Crystal	Theory	Smallest bond length between C of the adsorbate and Ru of the surface [Å]	Largest C-H bond length inside the adsorbate [Å]	Longest C–C bond in the adsorbed species [Å]
adsorbed CH3CHCH2 on Ru(10-15)	rev-vdW-DF2	2.14	1.13	1.51